CuTe2Tl (I-42d), (001) in-plane biaxial strain of -1%
functional: PET-MAD-S 1.6 (machine-learned potential)
min. optical phonon freq. at Γ (imag. as negative): 42.86 1/cm